Calculated properties

crystal & symmetry & theory & result & experimental value \\
\hline
ZnNaRbTe$_2$ & C2/m, monoclinic & r2SCAN+rVV10 & volume 36.5 Å³/atom & - \\
ZrLu$_2$S$_4$ & Cmmm, orthorhombic & r²SCAN & mean ε2 of the transitions between bands from 800 to 2500 nm 3.5; mean absorption of a small sphere in water from 700 to 1350 nm 23.4 μm² per μm³; mean absorption of a small sphere in water from 400 to 700 nm 12.4 μm² per μm³ & - \\
IrSbTe & P213 & r2SCAN+rVV10 & density 11.06 g/cm³; energy above competing phases -100 meV/atom; cohesive energy 4.78 eV/atom & density 11.2 g/cm³ (pyrite type, 298 K, ordered, X-ray density) \\
Rb2O & P42/mnm & rev-vdW-DF2 & energy of formation -1.01 eV/atom & Rb2O (antifluorite, Fm-3m): formation enthalpy -330 kJ/mol, or -1.14 eV/atom (298 K) \\